Computed values

Compound  Space group  System  Theory  Remark  Result
SrZnIn  C2/m  on the lattice of CaZnIn  GGA-PBEsol  -  density of states within about 0.2 eV of the Fermi level 0.466 states/eV per atom
TiZrHfSe6  Cm  uniaxially strained by -1% along [100]  HSE06+D3  -  volume 24.4 Å³ per atom
Mg2Pb2SSe3  P4mm  biaxially strained by +1.5% in the (110) plane  M06-SX  -  calculated band gap 1.70 eV
Sn2Au3Co3  Pm  uniaxially strained by +1% along [010]  HSE12s  -  density of states within about 0.4 eV of the Fermi level 0.248 states/eV per atom; largest spin moment on one atom 1.987 μB
Zn2LaGeP  Cmcm  -  GGA-PBEsol  -  volume 19.9 Å³ per atom
CH3Cl3Sn  Pnma  at a pressure of 1 GPa  r²SCAN+D3(BJ)  -  calculated band gap 4.17 eV
Sr3TiAl2O9  P-3m1  -  CHGNet 0.3.0 (machine-learned potential)  -  volume 11.6 Å³ per atom
Cu2NiTi  P21/m  -  r²SCAN  -  shortest distance from Ni to its first shell of neighbours 2.411 Å; longest distance from Ni to its first shell of neighbours 2.821 Å
AgPt4La  F-43m  -  r²SCAN  -  density of states within about 0.2 eV of the Fermi level 0.705 states/eV per atom; shear modulus (Hill average) 64.17 GPa; Young's modulus (Hill average) 171.0 GPa; elastic constant C11 238.1 GPa; elastic constant C12 135.9 GPa; elastic constant C44 74.75 GPa
In2Y3N5  Immm  -  rSCAN  doubtful: it includes the strain energy of another functional's geometry  formation energy -1.17 eV per atom
Ga2MoNb2  P4/mbm  -  GGA-PBEsol  -  formation energy -0.29 eV per atom
Sn2PbCaTe4  Cmmm  -  GGA-PBEsol  -  volume 32.0 Å³ per atom
Be3Zn3Se4Te2  P3m1  -  TM  doubtful  electron effective mass 0.19 electron masses
InAgMg5  P4/mmm  -  HSE  -  formation energy -0.11 eV per atom
FeCrNa6Si2C2O14  Pm  -  r²SCAN  not the ground state  largest spin moment on one atom 4.011 μB
Ni5Ag4  I4/mmm  -  MACE-MPA-0 (machine-learned potential)  -  bulk modulus 115 GPa
Pb2Zr6O  P-3m1  -  PET-MAD-S 1.6 (machine-learned potential)  -  volume 20.5 Å³ per atom
Mn6ZnSnN2  P4/mmm  on the lattice of Mn6ZnGeN2  GGA-PBEsol  -  calculated band gap 0.00 eV
Al3N2As  Cmc21  -  r²SCAN  -  volume 13.4 Å³ per atom
AgNaIn2Se4  I-42m  -  r²SCAN  doubtful  hole mass (harmonic mean over directions) 0.416 m_e
Ca2HfMoO6  Fm-3m  -  LDA  -  calculated band gap 0.00 eV
GaKC2O6  R-3  -  GGA-PBEsol  -  formation energy -1.72 eV per atom
Mg3SSeTe  Imm2  -  r²SCAN  doubtful: it includes the strain energy of another functional's geometry  formation energy -1.37 eV per atom
Ag2AsOF5  Imm2  +2% biaxial strain in (001), no Poisson relaxation  DD-RSH-CAM  -  calculated band gap 6.58 eV